formula & symmetry & system & functional & remark & result \\
\hline
Sr2Cu3O4Br2 & I4/mmm & - & r²SCAN & - & rms thermal displacement of Sr atoms parallel to c at 298 K 0.105 Å; 298 K rms displacement ⟨u_⊥c²⟩^(1/2) of strontium atoms 0.095 Å; rms thermal displacement of Cu atoms parallel to c at 298 K 0.131 Å; 298 K rms displacement ⟨u_⊥c²⟩^(1/2) of copper atoms 0.065 Å; rms thermal displacement of O atoms parallel to c at 298 K 0.145 Å; 298 K rms displacement ⟨u_⊥c²⟩^(1/2) of oxygen atoms 0.075 Å \\
bismuth copper oxyselenide & P4/nmm & Bi 4f7/2 & HSE & - & electron binding energy with the valence band edge E$_{v}$ taken as zero 157.10 eV \\
NiMnS$_{4}$ (nickel manganese sulfide) & C2/m & at 600 K & r2SCAN+rVV10 & metallic, and in good metals electrons carry most of the heat; the lattice part leaves out scattering by electrons, so may be too high & lattice contribution to the thermal conductivity 17 W/mK; κ$_{L}$ (isotopically pure) 17 W/mK; lattice thermal conductivity κ$_{L}$ for 100 nm grains 12 W/mK; lattice thermal diffusivity 7.1 mm²/s; C$_{V}$ 2.32 MJ/(m³ K); C$_{v}$-weighted anharmonic phonon linewidth as % of frequency 1.0 \\
Y3CuSiSe7 & P63 & - & r²SCAN & - & average phonon frequency of the Y atoms 125 cm⁻¹; average phonon frequency of the Cu atoms 138 cm⁻¹; average phonon frequency of the Si atoms 370 cm⁻¹; average phonon frequency of the Se atoms 148 cm⁻¹ \\
ordered In$_{0.75}$Ga$_{0.25}$P & P$\bar{4}$3m & - & r²SCAN & - & ⟨ħω_LO⟩ 43 meV \\
Zr$_{5}$Ge$_{4}$ (zirconium germanide) & P4$_{1}$2$_{1}$2 & - & r²SCAN & - & maximum phonon frequency 280 cm⁻¹; phonon band centre 173 cm⁻¹; Debye temperature from the first moment of the phonon density of states 333 K; width of the largest phonon bandgap 0 cm⁻¹; zero-point vibrational energy 32.2 meV atom⁻¹; specific heat at constant volume at 298 K 0.282 J/(g K) \\
AlSiSe & R$\bar{3}$m & p-type transport & HSE06 + spin-orbit coupling & - & thermopower at 300 K for a doping level of 1e+18 cm⁻³ 472 μV K⁻¹; thermopower at 300 K for a doping level of 1e+19 cm⁻³ 277 μV K⁻¹; thermopower at 300 K for a doping level of 1e+20 cm⁻³ 105 μV K⁻¹; thermopower at 300 K for a doping level of 1e+21 cm⁻³ 37 μV K⁻¹ \\
AgIn$_{3}$As$_{2}$S$_{2}$ & P$\bar{4}$m2 & at 600 K & r2SCAN+rVV10 & - & median mean free path of heat carriers 4.0 nm; median phonon group velocity (heat-carrying modes) 1.5 km/s; median lifetime of heat-carrying phonons 2.8 ps \\